Computed values

crystal & space group & case & theory & remark & result \\
\hline
the aqueous cleavage of the In-O bond of In(OH)2(H2O)-OIn(OH)2(H2O) (a cluster model of In2O3) by NH2OH (by its O) & - & 3 further explicit waters, etchant at 1 mol/L, a path on which the metal first binds the new group & LC-ωPBE-D3(BJ)/SMD//B3LYP-D4 & this method missed its lab check; the change with temperature is unreliable; the metal has fewer neighbors than in many solids, so may react far more easily than its film; the metal may hold too few waters; ωB97M-V's barriers on metals are below measured ones; forms with a further bridge, which can be much lower, were left out & log10 of the Eyring rate per bond in s⁻¹ (80 °C, 1 mol/L of etchant) 5.8 \\
Si(100) 2×1 with both atoms of every dimer bearing one F & - & etch step Cl(g) → Cl (on the site's own Si), with the surface's Si-Si parted (the first reaction of Cl• near the Si-Si dimer bond of (*Si)2(*SiF)SiF), 1.18 nm² supercell & HSE06-D3(BJ)//r2SCAN+rVV10 & not checked against measurements; the path was followed in a higher electronic state; without the halogen atom's spin-orbit coupling & reaction energy (from the separated reactants to the product) -1.80 eV \\
the gas-phase protolysis Al(CH3)2Cl + CH3C(O)OH → Al(CH3C(O)O)(CH3)Cl + CH4 & - & - & transition-state theory with Eckart tunneling on CCSD(T)//ωB97X-D3(BJ) & the same calculation in ωB97M-V missed its lab check on rates; in ωB97M-V at 300 °C it's limited by collisions, so only an upper bound; overstated, as the saddle lies below the reactants & log10 of the rate constant in cm³ molecule⁻¹ s⁻¹ (100 °C, high-pressure limit) -9.4; log10 of the rate constant in cm³ molecule⁻¹ s⁻¹ (200 °C, high-pressure limit) -9.4; log10 of the rate constant in cm³ molecule⁻¹ s⁻¹ (300 °C, high-pressure limit) -9.4; log10 of the rate constant in cm³ molecule⁻¹ s⁻¹ (400 °C, high-pressure limit) -9.8 \\
bcc-Mo(001)/O/bcc-Mo(001) with an interfacial O areal density of 45.3 nm⁻² & - & bottom layer named first, in-plane close-packed directions parallel & PBEsol & the same calculation in r2SCAN missed its lab check; an idealized interface; a lower structure may exist & work of separation (at the weakest cut) 1.51 J/m² \\
HfZrO$_4$ & Pc, no. 7 & hafnium-site tungsten complexed with hafnium-site magnesium (WHf–MgHf), polar orthorhombic phase, Hf and Zr in alternate (001) planes, charge -1, spin 1/2, about C1 symmetry, nucleus: O with 2 Zr at 2.13 to 2.22 Å, 1 W at 2.15 Å and 1 Mg at 2.16 Å, 2.15 Å from the atom with the most spin & HSE06 & the sign means little, as η is near 1 & quadrupole coupling eQVzz/h of ¹⁷O -1.69 MHz; field-gradient asymmetry η 0.94 \\
unsupported (001) slab of rutile TiO$_2$ (space group P42/mnm) containing 10 cation layers & - & p(2×2), both faces with 2 O replaced by 2 Cl apiece, per 84 Å² cell & r2SCAN+rVV10 & not checked against measurements; the k-mesh can miss a band edge & ionisation energy (mean of both faces) 8.13 eV; electron affinity (mean of both faces) 5.75 eV; theoretical band gap (counting any surface states) 2.38 eV \\
GaAlSb$_2$ & P$\bar{4}$m2, no. 115 & aluminum-site niobium (NbAl), ordered alloy, chemical potentials referenced to the elemental phases & HSE06 & a hybrid suits this metal reservoir poorly; not checked against measurements & formation energy with Fermi level in mid gap 2.19 eV; most stable charge with Fermi level in mid gap 0.00 e; formation energy with Fermi level at valence band top (charge 0) 2.19 eV \\
a-InGaZnO (In:Ga:Zn = 2:3:1) & - & Ga atom (bonded to 4 O; 3.41 Å from the defect) at interstitial H (charge -1; as H on metal; nearest metals In at 1.9 Å, In at 1.9 Å, In at 2.8 Å, Ga at 3.0 Å and Ga at 3.1 Å) & r2SCAN & not checked against measurements; a learned potential made the glass; usually not the lowest form at this charge; includes a lasting rearrangement of the glass; without the cell's charged background, about 0.2 eV higher per unit of positive charge; with the core hole its sign may differ & initial-state Ga 1s binding-energy shift (relative to its element's mean in the defect-free film) -0.16 eV; initial-state Ga 1s binding-energy shift (relative to the same atom without the defect) -0.04 eV \\
fully dehydroxylated α-quartz SiO$_2$(0001) (siloxane-terminated) & - & band of the antisymmetric N-C stretch of CH3 bonded to N (mixed with the rock of CH3 bonded to N; one mode per cell) at the reacting site after the step SiMe3(NMe2) → SiMe3* + NMe2*, 1.4 nm² surface cell & PBEsol & such values missed their lab check in r2SCAN+rVV10; the product may have lower forms & harmonic wavenumber 1186 cm-1 \\
2H-WS2 & P63/mmc & N on S's site, 2H polytype, at the measured lattice, charge 0, C3v symmetry, local vibrational mode: the 3rd highest of 3, mostly of atoms other than the defect's N, in a phonon gap & PBEsol & its lab check passed, but had no case like this & harmonic wavenumber 195 cm-1 \\
C-type Y$_2$O$_3$ & - & oxygen-site nitrogen complexed with yttrium-site calcium (NO–CaY), charge +2, spin 1, on the Y site with 6 O at a mean 2.28 Å, about C1 symmetry, nucleus: N with 1 O at 1.26 Å, 1 Ca at 2.45 Å and 2 Y at 2.67 to 2.70 Å, part of the defect and with the most spin & r2SCAN on HSE06 geometries & - & quadrupole coupling eQVzz/h of ¹⁴N 2.25 MHz; net spin on the atom (in its Voronoi cell) 1.291 electrons \\
substitutional N on the Si site near the Si(001) surface covered with HfO$_2$ & - & 1.8 Å inside the Si from interface 1, where its top (001) surface meets HfO$_2$ & HISS & one site in one model; one charge is only metastable; includes a wider rearrangement of the stack; the same calculation in HSE06 missed its lab check & transition level above valence band of Si (+1/-1) -0.25 eV; transition level above valence band of Si (0/-1) -0.77 eV; transition level above valence band of Si (-1/-3) 2.11 eV \\
reaction Pt(CH3)2(CO)2* → Pt(CH3)(CO)2* + CH3* on Si-terminated PtSi(011) (axes b < a < c) precovered with 15.8 Si per nm² & - & supercell area of 1.58 nm² & rev-vdW-DF2 & this method missed its lab check on clean surfaces' barriers; the surface itself rearranges; the barrier may be too high, as the path starts above the reactants' lowest state; the search may have missed a lower arrangement of the layer & activation barrier from the adsorbed reactant 0.63 eV \\
Ru(0001) (clean) & - & band of the symmetric Ru-N stretch of NH2 bonded to two Ru (one mode per cell) at the reacting site before the step NH2* → NH* + H* (earlier: NH2 is adsorbed alone), 1.0 nm² surface cell & PBEsol & not checked against measurements & infrared intensity (per cell, field normal to the surface) 0.2 km/mol \\
Ti$_2$CN & I4$_1$/amd, no. 141 & nitrogen-site beryllium (BeN), ordered alloy & RPBE on r2SCAN geometries & not checked against measurements & solution energy (against bulk Be and N2) 4.33 eV \\
the reaction Ru(acac)3* → Ru(acac)2* + acac* on Al-terminated RuAl(100) precovered with 2.5 CH3 per nm² & - & 1.61 nm² cell, acac: acetylacetonate & r2SCAN+rVV10//rev-vdW-DF2 & the same calculation in rev-vdW-DF2 missed its lab check on clean surfaces' barriers; any barrier to entering the layer is left out; DFT didn't follow the whole path & energy of the transition state relative to the gas-phase reactant -3.45 eV \\
amorphous In-Ga oxide (In:Ga = 1:1) & - & O atom (bonded to 1 In and 2 Ga; 3.49 Å from the defect) at an O vacancy (charge +2; the missing O was bonded to 1 In and 2 Ga; nearest metals In at 2.2 Å, Ga at 2.4 Å, Ga at 2.8 Å, In at 2.9 Å and In at 3.4 Å) & r2SCAN & not checked against measurements; a learned potential made the glass; includes a lasting rearrangement of the glass; without the cell's charged background, about 0.2 eV higher per unit of positive charge; with the core hole its sign may differ & initial-state O 1s binding-energy shift (relative to its element's mean in the defect-free film) 0.37 eV; initial-state O 1s binding-energy shift (relative to the same atom without the defect) 0.07 eV \\
an O vacancy near the interface of Si4O5N2 on Si(001) & - & 0.3 Å into the amorphous Si4O5N2 from interface 1, total charge 0, reaction: Si-Si + H2S → Si-SH + H-Si & RPBE & one path at one site in one model; not checked against measurements & forward barrier 2.27 eV; reverse barrier 1.83 eV; reaction energy (final less initial state) 0.43 eV \\
alpha-Al$_2$O$_3$ & R$\bar{3}$c, no. 167 & aluminum-site silicon complexed with aluminum-site germanium (SiAl–GeAl), most favourable atomic arrangement for each defect charge & HSE06 & not checked against measurements & relaxation volume (charge -2, Fermi level at the valence band top) 24.0 Å³; relaxation volume (charge -2, Fermi level at the conduction band bottom) 7.6 Å³; slope of the formation energy with tensile biaxial strain in the (001) plane (charge -2, Fermi level at the valence band top) -833 meV/%; slope of the formation energy with tensile strain under uniaxial stress along [100] (charge -2, Fermi level at the valence band top) -292 meV/% \\
amorphous In-Zn oxide (In:Zn = 1:2) & - & In atom (bonded to 6 O; 3.64 Å from the defect) at interstitial H (charge +1; as a hydroxyl; nearest metals Zn at 2.4 Å, Zn at 2.5 Å, Zn at 2.6 Å, Zn at 2.7 Å and In at 2.7 Å) & r2SCAN & not checked against measurements; a learned potential made the glass; without the cell's charged background, about 0.2 eV higher per unit of positive charge; with the core hole its sign may differ & initial-state In 1s binding-energy shift (relative to its element's mean in the defect-free film) -0.10 eV; initial-state In 1s binding-energy shift (relative to the same atom without the defect) 0.01 eV \\
amorphous Ga-Zn oxide (Ga:Zn = 1:1) & - & O atom (neighbours Ga at 1.84 Å (which has 4 O), Ga at 1.90 Å (4 O), Ga at 1.91 Å (4 O); 2.87 Å from the defect) at an O vacancy holding one H (charge +1; as H on metal; the missing O was bonded to 1 Ga and 2 Zn; nearest metals Zn at 1.6 Å, Zn at 1.9 Å, Ga at 2.8 Å, Ga at 3.2 Å and Ga at 3.4 Å) & HSE06 on r2SCAN geometries & such values missed their lab check; a learned potential made the glass; includes a lasting rearrangement of the glass & quadrupole coupling C_Q of ¹⁷O 6.05 MHz; field-gradient asymmetry η 0.50 \\
polar Pca2₁ phase of HfO$_2$ with 6.25 cat.% Ce & - & in-plane lattice fixed to the polar phase's (001) plane at +1% biaxial strain, most stable orientation of this phase, one Hf$_{30}$Ce$_2$O$_{64}$ special quasirandom structure & HSE06 on r2SCAN+rVV10 geometries & not checked against measurements & energy relative to the polar Pca21 film -3.0 meV per formula unit \\
NbAl3 & I4/mmm & Zn on Al's site, the lowest of the inequivalent sites, rich limits set by the pure elements or spontaneous vacancies, ignoring other compounds & PBEsol on r2SCAN geometries & not checked against measurements & solution energy (Nb-rich, Zn from bulk Zn) -0.22 eV; solution energy (Al-rich, Zn from bulk Zn) 0.34 eV \\
amorphous Ga-Zn oxide (Ga:Zn = 1:2) & - & Ga atom (bonded to 4 O; 3.42 Å from the defect) at interstitial H (charge -1; as H on metal; nearest metals Zn at 1.6 Å, Zn at 1.8 Å, Ga at 3.2 Å, Ga at 3.4 Å and Zn at 3.5 Å) & HSE06 on r2SCAN geometries & such values missed their lab check; a learned potential made the glass; usually not the lowest form at this charge; includes a lasting rearrangement of the glass & quadrupole coupling C_Q of ⁷¹Ga 9.8 MHz \\
[Ru(C$_6$H$_5$N$_3$)$_2$(H$_2$O)$_4$]3+ (solvent: water) & - & octahedral, doublet, ligand bound by 2 ring N, protonated at ring N ×2; ligand, in any protonation state: benzotriazole & ωB97M-V/SMD//B3LYP-D4 with 12 explicit outer waters & - & total intrinsic atomic orbital charge on the outer waters 0.81 e \\
hydroxylated monoclinic HfO$_2$ (001) facet with 7.6 μ-OH groups per nm² & - & C atom (in C8H24N4Ta; bonded to 3 H and N; one of 8 alike) of the adsorbed product of the step O-H* + Ta(NMe2)5 → O-Ta(NMe2)4* + HNMe2, areal coverage of 0.95 per square nanometer & r2SCAN ΔSCF on r2SCAN+rVV10 geometries & not checked against measurements; the product may have lower forms & core-level C 1s binding-energy shift (relative to C bonded to 3 H and N in gaseous Ta(NMe2)5) -0.19 eV; initial-state part of the C 1s shift (relative to C bonded to 3 H and N in gaseous Ta(NMe2)5) 0.69 eV; final-state (screening) part of the C 1s shift (relative to C bonded to 3 H and N in gaseous Ta(NMe2)5) -0.88 eV \\
gaseous Cr(CO)5 & - & name: pentacarbonylchromium & r2SCAN-D4//ωB97X-D3(BJ) & - & adiabatic electron affinity 2.42 eV \\
monoclinic ZrO$_2$ & - & zirconium-site silicon complexed with oxygen-site chlorine (SiZr–ClO), charge 0, spin 1/2, on the O site with 3 Zr at a mean 2.09 Å, about C1 symmetry, nucleus: Zr with 6 O at 2.11 to 2.30 Å and 1 Cl at 2.54 Å, with the most spin & HSE06 & hardly checked against measurements for such a metal; this charge is never the stable one; much of the isotropic part may be the PAW potential's error; the isotropic part is numerically unsure by about 3 MHz; the orbital term is left out, and may be large; the isotropic part lacks core polarization & isotropic ⁹¹Zr hyperfine coupling a 51.8 MHz \\
a regular Si-O bond near the interface of HfO2/SiO2 on Si0.75Ge0.25(001) strained to Si & - & 1.7 Å into the amorphous SiO2 from interface 1, the upper (001) face of Si0.75Ge0.25 against SiO2, total charge 0, reaction: among the atoms of Si-O + H2O, a step that breaks Hf-O and O-H and forms O-H and Si-O & r2SCAN+rVV10 & one path at one site in one model; a more direct path may be much lower; an end point may not be fully relaxed; not checked against measurements & forward barrier 3.00 eV; reverse barrier 0.62 eV \\
a single In adatom on bare MgO(100) & - & - & rev-vdW-DF2 & the same calculation in r2SCAN+rVV10 missed its lab check on barriers & hopping diffusion barrier in the easiest direction 0.025 eV \\
clean β-Ga$_2$O$_3$(010) surface & - & Cl atom (in Cl2HSi; bonded to Si, and to Ga of the surface) of reacted SiHCl3 (split into Cl2HSi (on Ga and O) and Cl (on Ga)), areal coverage of 0.73 per square nanometer & HSE06 ΔSCF on r2SCAN+rVV10 geometries & not checked against measurements; the surface is metastable, as it has a lower form; other products may be lower & core-level Cl 2p3/2 binding-energy shift (relative to Cl bonded to Si in gaseous SiHCl3) 0.08 eV \\
gas-phase conversion of CoCl$_2$ to Co(SiHCl$_2$)Cl via silylation by SiH$_2$Cl$_2$ with release of HCl & - & - & CCSD(T)//ωB97X-D3(BJ) & not checked against measurements; a ground state's spin is unsure; an atom bridges the metal and another atom in the product & reaction enthalpy at 298 K 144.6 kJ/mol \\